First-principles data

Q: What does optB88-vdW give for SrMg6Zn4 (space group P-6m2)?
A: The near-Fermi-level density of states (DOS, window half-width ≈ 0.4 eV) is 0.375 states/eV per atom.